{"compound": "monoclinic ZrO2", "space_group": "P21/c", "system": "Cl on O's site next to Mg on Zr's site, charge -2, spin 1/2, on the O site with 3 Zr at a mean 2.09 Å, about C1 symmetry, nucleus: Zr with 6 O at 2.12 to 2.29 Å and 1 Cl at 2.48 Å, with the most spin", "method": "HSE06 hybrid DFT", "remark": "hardly checked against measurements for such a metal; much of the isotropic part may be the PAW potential's error; the isotropic part is numerically unsure by about 3 MHz; the orbital term is left out, and may be large; the isotropic part lacks core polarization", "⁹¹Zr hyperfine interaction tensor eigenvalue closest to zero [MHz]": 32.0, "⁹¹Zr hyperfine interaction tensor eigenvalue of second-largest magnitude [MHz]": 57.3, "zirconium-91 principal hyperfine coupling (largest in magnitude) [MHz]": 73.5}
{"compound": "HfZrO4", "space_group": "Pc", "system": "Mg on Hf's site next to Ti on Hf's site, polar orthorhombic phase, Hf and Zr in alternate (001) planes, charge -1, spin 1/2, about C1 symmetry, nucleus: Zr with 7 O at 2.03 to 2.29 Å, 2.29 Å from the atom with the most spin", "method": "HSE06 hybrid DFT", "remark": "this charge is never the stable one; the isotropic part is numerically unsure by about 3 MHz; the isotropic part lacks core polarization", "⁹¹Zr hyperfine interaction tensor eigenvalue closest to zero [MHz]": 9.07, "⁹¹Zr hyperfine interaction tensor eigenvalue of second-largest magnitude [MHz]": 9.68, "zirconium-91 principal hyperfine coupling (largest in magnitude) [MHz]": 9.78}